LiRhPdIn in F4̄3m; r²SCAN; electrons per atom (filled shells, In 5p): 2.1; band centre from the Fermi level (filled shells, In 5p): -2.93 eV
ordered La₂BiAs₀.₅P₀.₅ in P2/m; r²SCAN+rVV10; plasma frequency: 1.20 eV; rms Fermi velocity: 4.28 ×10⁵ m/s; resistivity times mean free path: 152 ×10⁻¹⁶ Ω m²; lowest plasma frequency: 1.09 eV; highest plasma frequency: 1.29 eV; resistivity times mean free path along best axis: 135 ×10⁻¹⁶ Ω m²
C₁₆H₂₂Cl₂N₂O₆PdS₂ in P1̄; HSE; calculated least direct gap: 3.90 eV; calculated band gap with spin-orbit coupling: 3.72 eV
YZn₁₁Al in C2/m; r²SCAN; states at the Fermi level: 0.21 per eV per atom